At the r²SCAN level, a (11-20)-oriented Cr2NbMoN4 surface (P3m1) (film thickness 4.2 Å) shows a calculated band gap of 0.00 eV. According to r²SCAN, a (0001) film of Au3Cu (about 12 Å thick ({0001} on the underlying hexagonal axes)) has a calculated band gap of 0.00 eV. At the PBEsol level, CdGeAsP (I212121) shows a calculated band gap of 0.25 eV. At the PBEsol level, BeHg4S2Se3 (Imm2) (remark: doubtful: it relaxed to a cell whose proportions differ from the given one's by over 8%) shows a calculated band gap of 0.00 eV.